DFT results

crystal  case  method  remark  shortest W-Al distance from the solute [Å]  shortest W-Sc distance from the solute [Å]  Bader charge of the W solute [e]  Voronoi volume of the W solute [Å³]
W substituting for Al at the coincidence interface of Al3Sc(111) with N-terminated wurtzite AlN(000-1)  most stable site, one solute atom per 1.16 nm², matched at 4:13 surface cells, rotated by 13.9°, AlN strained by 3.2% and 3.2%  DFT-r2SCAN  an idealized interface, with no sites tried inside the AlN  2.57  2.85  -2.35  16.6